Simulation summary

At the r2SCAN level, CrMn$_{4}$Cu$_{2}$Al$_{5}$Si$_{6}$ in P4mm shows a volumetric mass density of 5.42 g/cm3, an E$_{compound}$ − E$_{competing}$ phases of 8 meV per atom, an atomisation energy per atom of 4.18 eV atom⁻¹ and a DOS at E$_{F}$ of 0.15 per eV per atom. At the r²SCAN+rVV10 level, ErOI in P4/nmm shows a volumetric mass density of 7.51 g/cm3 and an E$_{compound}$ − E$_{competing}$ phases of -135 meV per atom. According to r2SCAN, Mo$_{3}$O$_{7}$F$_{2}$ in Amm2 has a volumetric mass density of 4.31 g/cm3, an E$_{compound}$ − E$_{competing}$ phases of -23 meV per atom, an atomisation energy per atom of 5.50 eV atom⁻¹ and a DOS at E$_{F}$ of 0.17 per eV per atom. At the r2SCAN level, LiScNiGa in F$\bar{4}$3m shows a volumetric mass density of 5.29 g/cm3, an E$_{compound}$ − E$_{competing}$ phases of 26 meV per atom, an atomisation energy per atom of 3.76 eV atom⁻¹ and a DOS at E$_{F}$ of 0.82 per eV per atom. According to r²SCAN+rVV10, K2CaHgBiAs in Pmc21 has a volumetric mass density of 5.62 g/cm3, an atomisation energy per atom of 2.39 eV atom⁻¹ and a DOS at E$_{F}$ of 0.002 per eV per atom. According to r2SCAN, LaBi3Ge3Se3S9 in R3c has a volumetric mass density of 5.33 g/cm3, an E$_{compound}$ − E$_{competing}$ phases of 46 meV per atom and an atomisation energy per atom of 3.64 eV atom⁻¹. According to r²SCAN+rVV10, KNa2CoV2O8 in P-3m1 has a volumetric mass density of 3.63 g/cm3, an E$_{compound}$ − E$_{competing}$ phases of 42 meV per atom and an atomisation energy per atom of 5.17 eV atom⁻¹. According to r2SCAN, AgGaAl in P3m1 has a volumetric mass density of 6.79 g/cm3, an E$_{compound}$ − E$_{competing}$ phases of 35 meV per atom, an atomisation energy per atom of 3.09 eV atom⁻¹ and a DOS at E$_{F}$ of 0.25 per eV per atom.